Compound, System, Method, Remark, l = 0 component of the spin population in the atom's PAW augmentation sphere [electrons], α minus β p-electron population in the atom's PAW sphere [electrons], d-orbital spin population in the atom's PAW sphere [electrons]
"a-InGaZnO4 (low density, 5.53 g/cc)", "In atom (neighbours O at 2.03, 2.07, 2.17, 2.18 and 2.23 Å; nearest metal Ga at 2.94 Å; 2.26 Å from the defect) at an O vacancy (charge +1; the missing O was bonded to 3 In and 1 Ga; nearest metals Ga at 1.8 Å, In at 2.3 Å, In at 2.5 Å, In at 2.7 Å and Ga at 3.3 Å)", HSE06 on r2SCAN geometries, a learned potential made the glass; this form is never the stable one in HSE06, 0.000, 0.003, 0.004